Ga$_3$AsTe$_2$Se (space group Cm, monoclinic), (001) slab / r²SCAN+rVV10 / surface energy 0.6 J/m²